Simulation summary

Task: estimate the HSE06@PBE result for Al₂BiLuO₆ [R32].
Answer: calculated band-gap energy 3.75 eV